Computed values

## O interstitial in amorphous InGaZnO4, at a site where it rests at charge 0 as a peroxide ion, with O bonded to Zn at 2.05 Å, Ga at 2.07 Å, and O bonded to Ga at 1.95 Å, Zn at 2.10 Å, In at 2.28 Å
HSE06 hybrid DFT results
remark: a learned potential made the glass; not checked against measurements, and a related check on crystals missed; a single hole may be bound too weakly; one site in one model
effective correlation energy U: -0.09 eV